Calculated properties

According to PBEsol, rutile SnO$_2$ (space group P4$_2$/mnm) has an a of 4.762 angstrom, a unit-cell edge length c of 3.206 angstrom, a volumetric mass density of 6.886 g/cm³, a mean nearest-neighbour (NN) spacing of 2.062 angstrom, a min. O–1NN distance of 2.062 angstrom and a distance from O to its farthest first-shell neighbor of 2.067 angstrom. Measurements on it find a = 4.737, c = 3.186 Å (tetragonal) and a density of 7.02 g/cm³ (cassiterite).

At the PBEsol level, ordered Si$_{0.5}$Ge$_{0.25}$Sn$_{0.25}$ (space group P-4m2) (-1% biaxial strain in the (001) plane) shows a total energy per atom referenced to zero strain of 1.921 meV/atom and an average of the two in-plane principal stresses (tension taken as positive) of -1.252 GPa.

At the r2SCAN level, CuGaCl$_4$ (space group P2/m) shows a calculated minimum direct band gap of 0.945 eV.

At the r2SCAN level, Ti$_4$VN$_5$ (space group R-3m) (+1.5% biaxial strain in the (11-20) plane) shows an average volume per atom of 9.5 A^3/atom.

According to PBEsol, Sn$_3$N$_4$ (space group I-43d) has a lowest zone-centre optic mode frequency (negative when imaginary) of 73.94 cm-1.

According to EAM (force field), L12 PdPt$_3$ has a bulk elastic modulus of 284 GPa.

At the vdW-DF-cx level, CdI2-type PtSe$_2$ (at 3 GPa) shows an average DOS within approximately ±0.2 eV of the Fermi level of 0.256 states/eV per atom.

According to LDA, rhombohedral KNbO$_3$ (-2.4% uniaxial strain along [11-20], other dimensions held) has a calculated electronic band gap of 2.12 eV.